Task: estimate the r2SCAN+rVV10 shifted to the HSE06 gap result for CuGaI4 [I-4].
Answer: static index of refraction (electronic only) 2.20, ε∞ 4.83, optical constant n at 589 nm 2.33, long-wavelength Δn 0.035, birefringence (λ = 589 nm) 0.059 and Abbe's number 10

Q: What does r2SCAN+rVV10 shifted to the HSE06 gap give for C7H6O3S [P21/c]?
A: The static index of refraction (electronic only) is 1.86, the ε∞ is 3.48, the optical constant n at 589 nm is 1.95, the long-wavelength Δn is 0.408, the birefringence (λ = 589 nm) is 0.482 and the Abbe's number is 11.

Task: estimate the r2SCAN shifted to the HSE06 gap + spin-orbit coupling result for Cs5AuBi2 [R-3m].
Answer: static index of refraction (electronic only) 2.82, ε∞ 7.94, optical constant n at 589 nm 3.40, long-wavelength Δn 0.532, birefringence (λ = 589 nm) 0.926 and lowest photon energy with direct absorption coefficient α_dir ≥ 1 μm⁻¹ 1.28 eV

Q: What does r2SCAN shifted to the HSE06 gap give for SrZn2Ti2O7 [Imm2]?
A: The static index of refraction (electronic only) is 2.04, the ε∞ is 4.14, the optical constant n at 589 nm is 2.09, the long-wavelength Δn is 0.085, the birefringence (λ = 589 nm) is 0.105 and the Abbe's number is 29.